First-principles data

## diamond cubic silicon [Fd-3m, cubic], $\mathrm{F_{i}}$–$\mathrm{C_{Si}}$ pair, charge 0, spin 1/2, about Cs symmetry, nucleus: Si with 1 F at 1.75 Å and 3 Si at 2.33 Å, 3.54 Å from the atom with the most spin
DD-PBE0 on HSE06 geometries results
remark: this charge is never the stable one; probably depends on the cell's size; the isotropic part lacks core polarization
A$_{iso}$(²⁹Si): -21.4 MHz
b(²⁹Si) (A∥ = a + 2b): -1.09 MHz